With DFT (PBEsol), we obtain for tetragonal Fe6PdNi intermetallic (space group P4/mmm) (-1.5% biaxial strain in the (001) plane) (remark: doubtful) an average DOS within approximately ±0.2 eV of the Fermi level of 0.928 states/eV per atom.